First-principles data

| crystal | space group | case | theory | result |
|---|---|---|---|---|
| cubic Mo6RuNi | Pm-3 | - | HSE06 | density of states within about 0.2 eV of the Fermi level 0.823 states/eV per atom |
| hexagonal NiCu | P-6m2 | at the lattice parameters of PdCu | vdW-DF2 | density of states within about 0.2 eV of the Fermi level 1.459 states/eV per atom; mean Fermi velocity 2.181 10⁵ m/s; spin polarisation near the Fermi level -52.12 %; largest spin moment on one atom 0.297 μB; Drude plasma energy (mean over directions) 4.341 eV; Drude plasma energy (in the basal plane) 4.613 eV |
| tetragonal Sc2FeAuC | P4/mmm | under an applied pressure of 4 GPa | HSE06 | density of states within about 0.2 eV of the Fermi level 0.441 states/eV per atom |
| monoclinic ordered BePbP1.5Sb0.5 | C2 | at the lattice parameters of Be2Sn2P3Sb | TASK | density of states within about 0.2 eV of the Fermi level 0.046 states/eV per atom |